{"compound": "orthorhombic MgCdB4H16", "space_group": "Cmm2", "method": "DFT (PBEsol)", "heat of formation [eV atom⁻¹]": -0.1}
{"compound": "WMo3S2Se6", "space_group": "Cm", "method": "PBE+D3(BJ)", "atomic volume [Å3/atom]": 19}
{"compound": "trigonal InGa2BAs4", "space_group": "P3m1", "method": "PET-OMat-S (machine-learned potential)", "heat of formation [eV atom⁻¹]": 0.0}
{"compound": "monoclinic WMoSi4", "space_group": "P2", "method": "DFT (PBEsol)", "lattice parameter along the a axis [Å]": 4.582, "unit cell dimension b [Å]": 6.590, "c-axis length [Å]": 7.935, "crystal density [g/cm^3]": 8.152, "mean nearest-neighbour (NN) spacing [Å]": 2.556, "lattice angle β of the conventional cell [°]": 90.05}